Simulation summary

Hf2TiN (Immm)
functional: r²SCAN
formation energy per atom: -1.03 eV/atom

LaCuAl3 (No. 107)
functional: r2SCAN+rVV10
average volume per atom: 19.4 A^3/atom